Q: What does r2SCAN+U give for GeV2MoO10 (P-1)?
A: The theoretical specific capacity for lithium insertion is 61 mAh/g.

Task: estimate the r2SCAN+rVV10 result for RbSeS (P-1, triclinic).
Answer: G-modulus 5 GPa and Young's modulus 14 GPa